{"formula": "aqueous cleavage of the Hf-O bond of Hf(OH)3-OTi(OH)3 (a cluster model of doped or mixed HfO2) by HF", "case": "extra explicit waters: 3, etchant: 1 M, path: new group binds to the metal first", "xc": "LC-ωPBE-D3(BJ)/SMD//B3LYP-D4", "remark": "this method missed its lab check; includes the metal's uptake of water; the metal may hold too few waters; forms with a further bridge, which can be much lower, were left out", "free energy of the pre-reaction complex with respect to the isolated reactants at 25 °C [kJ/mol]": -58.5, "Gibbs free energy of the first transition state (Hf-F bond formation) relative to the separated reactants at 25 °C [kJ/mol]": -21.9, "Gibbs free energy of the first intermediate (bond intact, new non-water ligand on the metal) relative to the separated reactants at 25 °C [kJ/mol]": -94.7, "Gibbs free energy of the second transition state (H transfer) relative to the separated reactants at 25 °C [kJ/mol]": -49.9, "Gibbs energy of the 2nd intermediate with respect to the infinitely separated reactants at 25 °C (bond retained, new group other than water coordinated to the metal) [kJ/mol]": -74.8, "Gibbs energy ΔG of the Hf–O bond-breaking transition state TS3 at 25 °C referenced to infinitely separated reactants [kJ/mol]": -25.1}
{"formula": "ferroelectric LiTaO3", "sg": "R3c", "case": "Ru on Ta's site", "xc": "DFT-r2SCAN", "Ru–O nearest-neighbour bond length for charge 0 [Å]": 1.90, "Ru displacement from the ideal lattice site, charge state 0 [Å]": 0.04, "Ru–O nearest-neighbour bond length for charge -1 [Å]": 1.92, "Ru displacement from the ideal lattice site, charge state -1 [Å]": 0.08, "Ru–O nearest-neighbour bond length for charge -2 [Å]": 2.01, "Ru displacement from the ideal lattice site, charge state -2 [Å]": 0.09}